Computed values

PF₂ on Si-terminated tetragonal MoSi₂(112) by rev-vdW-DF2 (remark: this method missed its lab check) => formation energy (against HF(g), PH3(g) and H2(g)) -1.29 eV
amorphous In-Ga-Zn oxide (In:Ga:Zn = 1:1:2), Zn atom (bonded to 4 O at 1.89 to 2.01 Å), defect-free, quenched sample 6 by r2SCAN with semicore states (remark: such values missed their lab check; a learned potential made the glass) => quadrupole coupling C_Q of ⁶⁷Zn -21.4 MHz
low-cristobalite SiO₂ (101) facet terminated by single silanols at 4.9/nm², Cl atom (in Cl5Si2; bonded to Si; one of 5 alike) of the adsorbed product of the step O-H* + Si2Cl6 → O-Si(SiCl3)Cl2* + HCl (SiCl3 = trichlorosilyl), coverage 0.61 per nm² by r2SCAN ΔSCF on r2SCAN+rVV10 geometries (remark: not checked against measurements; the product may have lower forms) => core-level Cl 2p3/2 binding-energy shift (relative to Cl bonded to Si in gaseous Si2Cl6) -0.42 eV, initial-state part of the Cl 2p3/2 shift (relative to Cl bonded to Si in gaseous Si2Cl6) 0.14 eV, final-state (screening) part of the Cl 2p3/2 shift (relative to Cl bonded to Si in gaseous Si2Cl6) -0.56 eV
Rh(CH₂CHCH₂)(CO)₂ + H → Rh(CO)₂ + CH₃CHCH₂ reaction with all species adsorbed on Rh(211) by harmonic transition-state theory on rev-vdW-DF2 (remark: this method missed its lab check on barriers; the saddle is only one stage's, and another may be higher; DFT didn't follow the whole path) => log10 of the forward rate constant in s⁻¹ (200 °C, per site at unit coverages) 2.5, log10 of the forward rate constant in s⁻¹ (300 °C, per site at unit coverages) 4.3, log10 of the forward rate constant in s⁻¹ (400 °C, per site at unit coverages) 5.6, log10 of the backward rate constant in s⁻¹ (300 °C, per site at unit coverages) 5.5
dimerized Si(100)-(2×1) with one terminal Si-F bond per dimer atom, etch step (*Si)CF3 → *SiF + CF2(g) (CF2 leaving; once the site has reacted with 2 F2; C in place of the reacting Si atom), 1.18 nm² cell by HSE06-D3(BJ)//r2SCAN+rVV10 (remark: r2SCAN+rVV10 missed its lab check on barriers; a lower path may exist; may include the relief of strain in an etched pit; other bonds change too; the saddle covers only part of the step) => reverse barrier (from an intermediate) 1.28 eV
bare Cu(111), surface Cu atom (bonded to H and 9 Cu; level with the adsorbate-free surface's top heavy atom; one of 3 alike) beside adsorbed atomic H, coverage 1.14 per nm² by RPBE ΔSCF on r2SCAN+rVV10 geometries => core-level Cu 2p3/2 binding energy (from the Fermi level, calibrated to one measured line) 932.71 eV, core-level Cu 2p3/2 binding-energy shift (relative to the substrate's own line) -0.10 eV
charge-compensated La-doped tetragonal ZrO₂ (P42/nmc) with La on 6.25% of cation sites and vacancies on 1.56% of O sites, clamped to the polar phase's (111) plane at +3% biaxial strain, in its own lowest orientation, one quasi-random Zr30La2O63 cell by r2SCAN+rVV10 (remark: the tetragonal cell is distorted, and is tetragonal only on average) => effective coordination number of La 7.5, mean bond length of La 2.447 Å, effective coordination number of Zr 6.2, mean bond length of Zr 2.141 Å, effective coordination number of O 3.2, mean bond length of O 2.152 Å
bare anatase TiO2(101), surface O atom (bonded to 3 Ti, and to Hf of the adsorbate; 0.5 Å below the adsorbate-free surface's top heavy atom) beside the adsorbed product of the step Hf(NMe2)4 → Hf(NMe2)3* + NMe2*, coverage 0.86 per nm² by r2SCAN+rVV10 (remark: the product may have lower forms) => shortest bond length O-Ti 2.00 Å, longest bond length O-Ti 2.18 Å, bond length O-Hf (to the adsorbate) 2.26 Å
In substituting for W in amorphous WN, mean over sites by r2SCAN (remark: a learned potential made the glass) => Bader charge of In 1.25 e, Bader volume of In 13.4 Å³, magnetic moment of In 0.0 μB, distance from In to its nearest atom 2.17 Å
a free-standing (110) film of 6 cation layers cut from tetragonal (P42/nmc) HfO2, indexed on a 3.6 × 3.6 × 5.2 Å cell, with 2 H2O taken up on each face per 26 Å² cell by PBEsol on r2SCAN+rVV10 geometries (remark: the same calculation in r2SCAN+rVV10 missed its lab check; it may have no barrier to the lower form; only metastable) => surface energy (mean of both faces, relative to the crystal and free H2O at 0 K) -0.33 J/m2
4H-SiC (P6₃mc, #186), C vacancy (V_{C}), 4H polytype, charge +1, spin 1/2, on the quasi-cubic site of C, about Cs symmetry, nucleus: Si with 4 C at 1.88 to 1.90 Å, 3.03 Å from the atom with the most spin, mean of 2 alike by HSE06 (remark: the isotropic part lacks core polarization) => isotropic ²⁹Si hyperfine coupling a -14.7 MHz, axial ²⁹Si hyperfine coupling b (A∥ = a + 2b) -1.68 MHz
clean Ru(0001) surface, band of the bend of OH bonded to three Ru (2 modes per cell) at the reacting site after the step H2O → OH* + H* (H2O dissociates at a bond to H), 1.0 nm² cell by PBEsol (remark: not checked against measurements; the product may have lower forms) => infrared intensity (per cell, field normal to the surface) 0.0 km/mol
free pair of neutral vanadium and arsenic atoms, lowest electronic state found, positive if the As end is positive by scalar-relativistic r2SCAN => dipole moment (0.6 Å apart) -4.73 D, dipole moment (0.7 Å apart) -4.83 D, dipole moment (0.8 Å apart) -4.28 D, dipole moment (0.9 Å apart) -3.47 D, dipole moment (1 Å apart) 0.05 D, dipole moment (1.1 Å apart) -0.91 D
hafnium zirconium oxide (HfZrO₄) (Pc, #7), interstitial Ge (Geᵢ) diffusion, an ordered alloy, path: the lowest for long-range travel along one line, charge +4 by HSE06 (remark: a rival form or path lies close; not checked against measurements) => lowest principal value of the saddle's elastic dipole less the ground state's orientation average (positive if it expands the crystal) -14.1 eV, middle principal value of the saddle's elastic dipole less the ground state's orientation average (positive if it expands the crystal) -7.2 eV, highest principal value of the saddle's elastic dipole less the ground state's orientation average (positive if it expands the crystal) 9.7 eV
amorphous InGaZnO₄ bearing 6.9 OH groups per square nanometer, In atom (bonded to 2 O of the surface) of intact adsorbed InCp, coverage 0.86 per nm² by r2SCAN+rVV10 (remark: one small patch, and a learned potential made the glass; the surface is metastable, as it has a lower form; partly dissociated, with a bond stretched by over 18%) => shortest bond length In-O (to the surface) 2.23 Å, longest bond length In-O (to the surface) 2.40 Å, height above the adsorbate-free surface's top heavy atom 1.6 Å
wurtzite GaN (P63mc), Ge on N's site, net spin 0 μB at charge +5 and 1 μB at charge +4, in a metastable form at charge +5 by HSE06 (remark: it has rearranged away from the named sites; the same atoms are lower as another defect; one charge is never the lowest (negative U); an unsure charge correction; one charge would lose its carrier to a band; such values missed their lab check) => emission width at 0 K (electron capture at charge +5) 0.39 eV
iPrOH adsorbed on bare α-MoO3(010), coverage 0.77 per nm², intact by HSE06-D3//r2SCAN+rVV10 => adsorption energy (negative if bound) -0.40 eV
gaseous Ti(OEt)4 by PBE0-D3(BJ) => dipole moment 0.45 D, HOMO energy -7.48 eV, theoretical HOMO-LUMO gap 6.90 eV, zero-point energy 737.7 kJ/mol, standard entropy at 298 K 611 J/(mol K), harmonic wavenumber of the strongest infrared band 1177 cm-1
TaF₅ + SiHCl₃ → Ta(SiCl₃)F₄ + HF (silylation, gas phase) by transition-state theory with Eckart tunneling on CCSD(T)//ωB97X-D3(BJ) (remark: not checked against measurements; its basis overbinds saddles with such heavy atoms, so the barrier is probably too low) => log10 of the rate constant in cm³ molecule⁻¹ s⁻¹ (100 °C, high-pressure limit) -40.6, log10 of the rate constant in cm³ molecule⁻¹ s⁻¹ (200 °C, high-pressure limit) -35.1, log10 of the rate constant in cm³ molecule⁻¹ s⁻¹ (300 °C, high-pressure limit) -31.6, log10 of the rate constant in cm³ molecule⁻¹ s⁻¹ (400 °C, high-pressure limit) -29.0
solid Y(C5H5)3, molecules joined by long bonds, space group P21/c, 8 formula units per primitive cell, hypothetical packing copied from the Ho analogue by PBE0-D4//rev-vdW-DF2 (remark: the same calculation in rev-vdW-DF2 missed its lab check on differences between like compounds) => static sublimation energy (no vibrations) 110.3 kJ/mol, sublimation enthalpy at 298 K (estimated as the static energy minus 2RT) 105.3 kJ/mol, D4 dispersion part of the static sublimation energy 111.7 kJ/mol
cleavage of adsorbed SiHI₃ into adsorbed SiHI₂ and one I adatom on the Si-terminated (021) face of TiSi₂ in the C49 structure (lattice constants ordered a < c < b) by optB88-vdW//rev-vdW-DF2 (remark: not checked against measurements; the surface itself rearranges) => reaction energy (each species adsorbed separately) -1.55 eV
free pair of neutral zinc and palladium atoms, lowest electronic state found, classical scattering by the repulsive part of the potential, by centre-of-mass energy by scalar-relativistic ωB97M-V (remark: not checked against measurements) => momentum-transfer cross section (at 100 eV) 4.28 Å², momentum-transfer cross section (at 300 eV) 2.69 Å², momentum-transfer cross section (at 1000 eV) 1.46 Å², momentum-transfer cross section (at 3000 eV) 0.793 Å²
the aqueous cleavage of the Si-N bond of SiCl(OH)2-NHSiH3 (a cluster model of nitride with leftover Cl) by acid hydrolysis with H3O⁺, 3 further explicit waters, etchant at 1 mol/L, associative path by ωB97M-V/SMD//B3LYP-D4 (remark: this method missed its lab check) => Gibbs energy of the product complex relative to the separated reactants (25 °C) -26.0 kJ/mol
layered hexagonal GaN alloyed with Sc (25% of the cation sublattice), flat layers imposed, clamped to the wurtzite phase's (0001) plane at 0% biaxial strain, one quasi-random Ga36Sc12N48 cell by r2SCAN+rVV10 (remark: not checked against measurements) => energy relative to the wurtzite film 385.1 meV per formula unit
Hf₀.₅Zr₀.₅O₂ in the tetragonal P42/nmc phase with 6.25% titanium substitution on the cation sublattice, clamped to the polar phase's (111) plane at +2% biaxial strain, in its own lowest orientation, one quasi-random Hf15Zr15Ti2O64 cell by r2SCAN (remark: not checked against measurements; the tetragonal cell is distorted, and is tetragonal only on average) => mean optical permittivity 4.92
bare Mo(110) surface, ordered monolayer of the alkyne C12H5F17 (R-C≡CH → RCC* + ½ H2, R = 1H,1H,2H,2H-perfluorodecyl), 3.58 molecules per nm², 1 per cell by rev-vdW-DF2 => number of gauche bonds in the tails 1 per cell, mean number of bonds to the surface 6 per molecule, mean bond length from the molecule's C to the surface's Mo 2.21 Å
a free-standing (-111) film of 5 cation layers cut from monoclinic (P21/c) ZrO2, with 4 H2O taken up on each face per 44 Å² cell by r2SCAN+rVV10 (remark: not checked against measurements) => surface stress along the cell's 6.76 Å edge (positive if tensile) 1.17 N/m, surface stress perpendicular to the cell's 6.76 Å edge (positive if tensile) 1.45 N/m, magnitude of the shear surface stress along the cell's 6.76 Å edge 0.22 N/m
the gas-phase reaction [Mo(NEtMe)4]2 → 2 Mo(NEtMe)4 by r2SCAN-D4//PBE0-D3(BJ) (remark: not checked against measurements; the dimer is a loose pair) => dissociation enthalpy at 298 K 24.4 kJ/mol
gas-phase reaction WF6 + cyclo[NHSiH2NHSiH2] → W(cyclo[NSiH2NHSiH2])F5 + HF, second reactant: a molecular model of a silazane ring of two Si; surface modeled: silicon nitride by ωB97M-V//ωB97X-D3(BJ) => Eckart tunneling factor at the highest transition state (100 °C) 1, Eckart tunneling factor at the highest transition state (200 °C) 1, Eckart tunneling factor at the highest transition state (300 °C) 1, Eckart tunneling factor at the highest transition state (400 °C) 1
the gas-phase ligand exchange SiHCl3 + Al(N(CH3)2)3 → SiHCl2N(CH3)2 + Al(N(CH3)2)2Cl by r2SCAN-D4//ωB97X-D3(BJ) (remark: not checked against measurements) => activation enthalpy at 298 K (from separated reactants, singlet path) -12.8 kJ/mol
gas-phase reaction CoCl2(OH2) → CoCl2 + H2O by r2SCAN-D4//PBE0-D3(BJ) (remark: this method missed its lab check) => bond dissociation enthalpy at 298 K 63.5 kJ/mol
Y-doped polar orthorhombic ZrO₂ (Pca2₁) with Y on 6.25% of cation sites and charge-compensating vacancies on 1.56% of O sites, (111) film at -3% biaxial strain, one quasi-random Zr30Y2O63 cell by HSE06 on r2SCAN+rVV10 geometries (remark: not checked against measurements) => theoretical band gap (counting any defect levels) 4.79 eV